{"formula": "oxygen on Zr(0001), after 4.33 L of O2 at 450 K", "xc": "BEEF-vdW (VASP)", "differential O adsorption energy at the final coverage [eV]": -5.55, "average E_ads of O [eV]": -5.69}
{"formula": "chemisorbed O on 1 ML Pt/Ru(0001) after dosing 30 L of O₂ at 400 K", "xc": "PET-MAD (a learned potential)", "differential O adsorption energy at the final coverage [eV]": -0.79, "average E_ads of O [eV]": -1.25}
{"formula": "oxygen adlayer formed by exposing Rh(111) to 1000 langmuirs of O₂ at 250 K", "xc": "BEEF-vdW (VASP)", "differential O adsorption energy at the final coverage [eV]": -1.22, "average E_ads of O [eV]": -1.52}